Simulation summary

Calculations on Fe2RaSe4 (space group I4/m) (at a temperature of 300 K) with r2SCAN+rVV10 yield a lattice contribution to the thermal conductivity parallel to a of 0.78 W/mK, a b-direction phonon thermal conductivity kph of 0.78 W/mK and a κL,c of 2.4 W/mK.
Calculations on Co2SiO4 (space group Fd-3m) (at 300 K) with r2SCAN+U yield a phononic part of the thermal conductivity of 18 W/mK, a κL (isotopically pure) of 19 W/mK, a κ_lat (grain size 100 nm) of 10 W/mK, a thermal diffusivity of the lattice of 6.1 mm²/s, an isochoric heat capacity per unit volume of 3.04 MJ/(m³ K) and a specific-heat-weighted anharmonic phonon linewidth in percent of frequency of 1.2.
With r²SCAN, we obtain for CuS2Sc (space group P3m1) (at a temperature of 600 K) a lattice contribution to the thermal conductivity parallel to a of 2.3 W/mK, a b-direction phonon thermal conductivity kph of 2.3 W/mK and a κL,c of 1.6 W/mK.
With r2SCAN+rVV10, we obtain for I4O12Ti (space group P-1) (at a temperature of 300 K) a phononic part of the thermal conductivity of 1.7 W/mK, a κL (isotopically pure) of 1.7 W/mK, a κ_lat (grain size 100 nm) of 1.5 W/mK, a thermal diffusivity of the lattice of 0.77 mm²/s, an isochoric heat capacity per unit volume of 2.18 MJ/(m³ K) and a specific-heat-weighted anharmonic phonon linewidth in percent of frequency of 4.8.
With r²SCAN, we obtain for CaOSZn (space group Cmc2_1) (at a temperature of 300 K) a phononic part of the thermal conductivity of 6.8 W/mK, a κL (isotopically pure) of 6.9 W/mK, a κ_lat (grain size 100 nm) of 4.2 W/mK, a thermal diffusivity of the lattice of 3.3 mm²/s, an isochoric heat capacity per unit volume of 2.04 MJ/(m³ K) and a specific-heat-weighted anharmonic phonon linewidth in percent of frequency of 1.6.
With r²SCAN, we obtain for ordered CaSe0.5S0.5 (space group P4/mmm) (at a temperature of 600 K) a lattice contribution to the thermal conductivity parallel to a of 6.0 W/mK, a b-direction phonon thermal conductivity kph of 6.0 W/mK and a κL,c of 5.0 W/mK.
With r²SCAN, we obtain for N2Zn3 (space group Ia-3) (at a temperature of 300 K) a phononic part of the thermal conductivity of 2.9 W/mK, a κL (isotopically pure) of 2.9 W/mK, a κ_lat (grain size 100 nm) of 2.1 W/mK, a thermal diffusivity of the lattice of 0.97 mm²/s, an isochoric heat capacity per unit volume of 3.01 MJ/(m³ K) and a specific-heat-weighted anharmonic phonon linewidth in percent of frequency of 4.3.
Calculations on ordered Mg0.5Hg0.25Zn0.25S (space group I-42m) (at a temperature of 300 K) with r²SCAN yield a phononic part of the thermal conductivity of 4.0 W/mK, a κL (isotopically pure) of 4.0 W/mK, a κ_lat (grain size 100 nm) of 2.3 W/mK, a thermal diffusivity of the lattice of 2.4 mm²/s, an isochoric heat capacity per unit volume of 1.65 MJ/(m³ K) and a specific-heat-weighted anharmonic phonon linewidth in percent of frequency of 2.0.